{"formula": "α-rubidium telluride(010)", "case": "11.0 Å film", "xc": "HISS", "calculated smallest direct gap [eV]": 2.422}
{"formula": "As4Bi4SSe8Te3", "sg": "Pm", "xc": "rev-vdW-DF2", "BiAsSe2Te–BiAsSe2S mixing energy (R-3m endmembers as reference) [meV/atom]": 8.417}
{"formula": "HfIrAl5", "sg": "P4/mmm", "case": "Ta substituting for Hf, 1 in 4", "xc": "HSE06", "substitution energy E_sub [eV]": 1.21}
{"formula": "Ge3Si5Ta2Ti6", "sg": "Pm", "case": "Mo_{Ta} center (next to 3 Ge, 5 Si, 2 Ta and 2 Ti), 1 in 4", "xc": "HSE06", "electronic DOS in a window of about ±0.4 eV centered on the Fermi energy [states/eV per atom]": 0.409}
{"formula": "Ga2Se2Te", "sg": "I41md", "case": "Pb substituting for Ga, 1 in 12", "xc": "HSE06", "calculated widest band gap in the vicinity of the Fermi level [eV]": 1.101, "calculated energy separation between the highest filled and lowest empty states [eV]": 0.663, "total spin magnetic moment of the cell [μB]": 1, "maximum local spin moment [μB]": 0.360}
{"formula": "MoTaW(100)", "sg": "Fmm2", "case": "7.9 Å film", "xc": "r2SCAN+rVV10", "remark": "doubtful: it includes the strain energy of another functional's geometry", "E_surf [J/m^2]": 4.02}
{"formula": "PbPt5Si", "sg": "P4/mmm", "case": "Pt_{Si}^{0} center, 28-atom cell, from the pure elements", "xc": "PET-MAD-S 1.6 (machine-learned potential)", "formation enthalpy [eV]": 3.88}
{"formula": "Hf3Te2", "sg": "I4/mmm", "case": "Mo_{Hf} center (13-fold site), 1 in 15", "xc": "r2SCAN+D3(BJ)", "a-axis length [Å]": 3.657, "c-axis length [Å]": 18.18, "mean dopant-site bond length (CN = 13) [Å]": 3.180, "per-atom volume change ΔV/V0 [%]": -1.396}
{"formula": "PdNi5", "sg": "P-6m2", "xc": "vdW-DF-C09", "magnetic moment [μ_B/atom]": 0.58}
{"formula": "Bi2Sb4Te9", "sg": "P3m1", "case": "V_{Te}^{0} center (site 3 of 9), 45-atom cell, from the pure elements", "xc": "HSE06+D3(BJ)", "remark": "doubtful: it includes the strain energy of another functional's geometry", "formation enthalpy [eV]": 2.15}
{"formula": "strontium hexafluorogermanate (SrGeF6)", "sg": "Fm-3m", "xc": "r2SCAN+rVV10", "calculated band gap Eg [eV]": 7.23}
{"formula": "wolframite indium niobate", "xc": "HSE06", "calculated smallest direct gap [eV]": 5.025}
{"formula": "AgAl4Cu15", "sg": "P4/mmm", "case": "Cd_{Al} center (site 1 of 2), 12.5% Cd", "xc": "MS-B86bl", "electronic DOS in a window of about ±0.4 eV centered on the Fermi energy [states/eV per atom]": 0.291}
{"formula": "tin monoselenide (SnSe)", "sg": "I4/mmm", "case": "(110) surface plane, 9.1 Å film", "xc": "PET-OMat-S (machine-learned potential)", "E_surf [J/m^2]": 0.16}
{"formula": "Cu3Au-type InNi3", "case": "Pt_{Ni} center, 1 in 24", "xc": "r2SCAN", "substitution energy E_sub [eV]": -0.65}
{"formula": "Ca2AgAl7", "sg": "P4mm", "xc": "HSE06", "electronic DOS in a window of about ±0.4 eV centered on the Fermi energy [states/eV per atom]": 0.202}
{"formula": "B4BaPt4", "sg": "I4/m", "case": "C_{B} center, 1 in 12", "xc": "r2SCAN", "a-axis length [Å]": 8.473, "c-axis length [Å]": 3.557, "mean dopant-site bond length (CN = 6) [Å]": 2.221, "per-atom volume change ΔV/V0 [%]": 0.017}
{"formula": "strontium nitride hydride (Sr2NH)", "sg": "R-3m", "case": "(10-10) surface plane, 5.4 Å film", "xc": "sX-LDA", "remark": "doubtful: it includes the strain energy of another functional's geometry", "E_surf [J/m^2]": 1.01}
{"formula": "AgO2Pt(110)", "sg": "C2/m", "case": "8.8 Å film", "xc": "r2SCAN", "conduction band minimum below the vacuum level [eV]": 5.67}
{"formula": "KAsF6", "sg": "C2/m", "case": "(010) surface, 11.5 Å film", "xc": "MACE-MPA-0+D3(BJ) (machine-learned potential)", "E_surf [J/m^2]": 0.20}
{"formula": "Br3CdIn", "sg": "Pnma", "case": "Te_{Br} center (2-fold site), 1 in 24", "xc": "HSE06", "a-axis length [Å]": 10.07, "unit cell dimension b [Å]": 4.157, "c-axis length [Å]": 15.59, "mean dopant-site bond length (CN = 2) [Å]": 2.855, "per-atom volume change ΔV/V0 [%]": 1.007}
{"formula": "Ca4MgAu", "sg": "F-43m", "xc": "r2SCAN+SOC", "electronic DOS in a window of about ±0.4 eV centered on the Fermi energy [states/eV per atom]": 0.841}
{"formula": "β-osmium tetraphosphide", "xc": "r2SCAN", "V/N [Å³/atom]": 15.7}
{"formula": "Al2As5GaIn3P", "sg": "Cm", "xc": "HSE06", "calculated band gap Eg [eV]": 1.44}
{"formula": "RaAg2SiSe4", "sg": "I222", "case": "(001) surface, 12.5 Å film", "xc": "r2SCAN", "ionization energy [eV]": 4.89}
{"formula": "Ag2KRbTe2", "sg": "P-3m1", "case": "Co_{Ag} center, 1 in 8", "xc": "HSE06", "calculated widest band gap in the vicinity of the Fermi level [eV]": 1.244, "calculated energy separation between the highest filled and lowest empty states [eV]": 1.244, "total spin magnetic moment of the cell [μB]": 2, "maximum local spin moment [μB]": 1.963}
{"formula": "FeMn3Ni12", "sg": "Cmmm", "case": "Fe_{Mn}^{0} center (site 2 of 2), 32-atom cell", "xc": "PBEsol", "electronic DOS in a window of about ±0.4 eV centered on the Fermi energy [states/eV per atom]": 0.920, "DOS spin polarization near EF [%]": -4.84, "total spin magnetic moment of the cell [μB]": 38.58, "maximum local spin moment [μB]": 3.178}
{"formula": "AlNbPd2", "sg": "P4/mmm", "case": "Hg_{Al} center, 1 in 8", "xc": "PBEsol", "substitution energy E_sub [eV]": 1.92}
{"formula": "In2AlGaSSe3", "sg": "Pm", "xc": "mTASK", "directional harmonic mean hole mass ⟨1/mh*⟩⁻¹ [m_e]": 0.494}
{"formula": "NiPdSi4Ti2", "sg": "Pm", "xc": "r2SCAN", "a-axis length [Å]": 5.020, "unit cell dimension b [Å]": 3.829, "c-axis length [Å]": 5.673}
{"formula": "Mg3Nb6O11", "sg": "P-3m1", "case": "Br substituting for O (next to 1 Mg and 3 Nb), 1 in 22", "xc": "mTASK", "remark": "doubtful", "total spin magnetic moment of the cell [μB]": 0.427, "maximum local spin moment [μB]": 0.043}
{"formula": "BIr4Mg2Sc2", "sg": "I4/mmm", "xc": "HSE06", "electronic DOS in a window of about ±0.4 eV centered on the Fermi energy [states/eV per atom]": 0.189}